{"formula": "rutile MoO₂", "xc": "r2SCAN+U", "computed VBM–CBM gap [eV]": 0.00}